hybrid DFT (HSE06) gives Sr$_{2}$LaMoO$_{6}$ (C2/m) a largest magnitude of the magnetisation integrated over one Mo-centred atomic sphere of 0.51 Bohr magnetons.

hybrid DFT (HSE06) predicts that RbKMn$_{2}$Br$_{6}$ (C2/c) has a largest magnitude of the magnetisation integrated over one Mn-centred atomic sphere of 4.41 Bohr magnetons.

hybrid DFT (HSE06) gives Ca2CrTaO6 (P21/c) a largest magnitude of the magnetisation integrated over one Cr-centred atomic sphere of 2.44 Bohr magnetons.

hybrid DFT (HSE06) gives RbCrCl$_{3}$ (C2/c) a largest magnitude of the magnetisation integrated over one Cr-centred atomic sphere of 3.42 Bohr magnetons.

hybrid DFT (HSE06) predicts that Hf3TiN4 (Pm-3m) has a largest magnitude of the magnetisation integrated over one Ti-centred atomic sphere of 0.68 Bohr magnetons.

hybrid DFT (HSE06) predicts that KSrCu2F8 (I-4) has a largest magnitude of the magnetisation integrated over one Cu-centred atomic sphere of 0.81 Bohr magnetons.

hybrid DFT (HSE06) predicts that Ca2CrF6 (P42/mnm) has a largest magnitude of the magnetisation integrated over one Cr-centred atomic sphere of 3.19 Bohr magnetons.

hybrid DFT (HSE06) predicts that AgNb14O36 (Immm) has a largest magnitude of the magnetisation integrated over one Ag-centred atomic sphere of 0.38 Bohr magnetons and a largest magnitude of the magnetisation integrated over one O-centred atomic sphere of 0.30 Bohr magnetons.

hybrid DFT (HSE06) predicts that CePu$_{2}$Br$_{8}$ (Cm) has a largest magnitude of the magnetisation integrated over one Pu-centred atomic sphere of 5.24 Bohr magnetons and a largest magnitude of the magnetisation integrated over one Ce-centred atomic sphere of 0.99 Bohr magnetons.

hybrid DFT (HSE06) gives Ca$_{2}$NiFeO$_{6}$ (C2/m) a largest magnitude of the magnetisation integrated over one Fe-centred atomic sphere of 3.23 Bohr magnetons and a largest magnitude of the magnetisation integrated over one Ni-centred atomic sphere of 0.93 Bohr magnetons.

hybrid DFT (HSE06) predicts that BaSrMgNbO$_{6}$ (F-43m) has a largest magnitude of the magnetisation integrated over one O-centred atomic sphere of 0.18 Bohr magnetons.

hybrid DFT (HSE06) gives Ba$_{2}$N$_{2}$Te (C2/m) a largest magnitude of the magnetisation integrated over one N-centred atomic sphere of 0.25 Bohr magnetons.